compound; space group; functional; result
Pt4Ni5Fe4; I4/m; DFT-r2SCAN; "Fe 3d PDOS per atom integrated over occupied states 6.5; centre of gravity of the occupied Fe 3d states with respect to the Fermi energy -3.78 eV; Ni 3d PDOS per atom integrated over occupied states 8.8; centre of gravity of the occupied Ni 3d states with respect to the Fermi energy -2.29 eV; Pt 5d PDOS per atom integrated over occupied states 9.0; centre of gravity of the occupied Pt 5d states with respect to the Fermi energy -3.87 eV"
SnFeCaF6; P42nm; r2SCAN+U shifted to the HSE06 gap; "refractive index for 589 nm light polarised normal to the c axis 1.66; real part of the refractive index for E ∥ c at 589 nm 1.67"